Simulation summary

## monoclinic Eu₂(CN₂)Br₂ in C2/m
r2SCAN shifted to the HSE06 gap results
refractive index at long wavelengths: 1.92
electronic permittivity: 3.70
refractive index at 589 nm: 1.99
birefringence at long wavelengths: 0.208
birefringence at 589 nm: 0.223
Abbe number: 14

## tetragonal Pb₄Ga₄GeS₁₂ in P4̄2₁c
r2SCAN shifted to the HSE06 gap results
refractive index at long wavelengths: 2.60
electronic permittivity: 6.79
refractive index at 589 nm: 2.80
birefringence at long wavelengths: 0.028
birefringence at 589 nm: 0.039
Abbe number: 11

## cubic LiTaCoGa in F4̄3m
r2SCAN shifted to the HSE06 gap results
refractive index at long wavelengths: 4.41
electronic permittivity: 19.4
refractive index at 589 nm: 6.10
onset of direct absorption at 1 per μm: 2.01 eV
calculated onset above band gap: 0.44 eV
onset of direct absorption at 10 per μm: 2.20 eV

## tetragonal Tl₂MgGeSe₄ in I4̄2m
r2SCAN+rVV10 shifted to the HSE06 gap results
refractive index at long wavelengths: 2.85
electronic permittivity: 8.13
refractive index at 589 nm: 3.33
birefringence at long wavelengths: 0.050
birefringence at 589 nm: 0.118
onset of direct absorption at 1 per μm: 2.08 eV

## monoclinic K₃TmF₆ in P2₁/c
r2SCAN shifted to the HSE06 gap results
refractive index at long wavelengths: 1.40
electronic permittivity: 1.95
refractive index at 589 nm: 1.40
birefringence at long wavelengths: 0.004
birefringence at 589 nm: 0.004
Abbe number: 100

## triclinic C₂H₂₀CdN₆O₁₂S₂ in P1̄
r2SCAN+rVV10 shifted to the HSE06 gap results
refractive index at long wavelengths: 1.59
electronic permittivity: 2.51
refractive index at 589 nm: 1.60
birefringence at long wavelengths: 0.095
birefringence at 589 nm: 0.100
Abbe number: 65

## monoclinic BiRuO₄ in C2/c
r2SCAN shifted to the HSE06 gap results
refractive index at long wavelengths: 3.30
electronic permittivity: 10.9
refractive index at 589 nm: 4.30
birefringence at long wavelengths: 0.540
birefringence at 589 nm: 1.393
onset of direct absorption at 1 per μm: 1.56 eV

## monoclinic PuTiF₇ in P2₁
r2SCAN shifted to the HSE06 gap results
refractive index at long wavelengths: 1.72
electronic permittivity: 2.95
refractive index at 589 nm: 1.98
birefringence at long wavelengths: 0.074
birefringence at 589 nm: 0.252
onset of direct absorption at 1 per μm: 2.25 eV

## SrSnWO6 in P-31c
r2SCAN shifted to the HSE06 gap results
refractive index at long wavelengths: 1.98
electronic permittivity: 3.93
refractive index at 589 nm: 2.04
birefringence at long wavelengths: 0.107
birefringence at 589 nm: 0.119
Abbe number: 24

## rhombohedral Ba₃YIrO₆ in R3̄c
r2SCAN shifted to the HSE06 gap results
refractive index at long wavelengths: 2.13
electronic permittivity: 4.56
refractive index at 589 nm: 2.21
birefringence at long wavelengths: 0.114
birefringence at 589 nm: 0.137
Abbe number: 20

## TlSnCl3 in Cmcm
r2SCAN+rVV10 shifted to the HSE06 gap results
refractive index at long wavelengths: 2.20
electronic permittivity: 4.84
refractive index at 589 nm: 2.33
birefringence at long wavelengths: 0.082
birefringence at 589 nm: 0.124
Abbe number: 12

## monoclinic BaBiAlS₄ in P2₁/m
r2SCAN+rVV10 shifted to the HSE06 gap results
refractive index at long wavelengths: 2.55
electronic permittivity: 6.49
refractive index at 589 nm: 2.75
birefringence at long wavelengths: 0.123
birefringence at 589 nm: 0.112
Abbe number: 9.4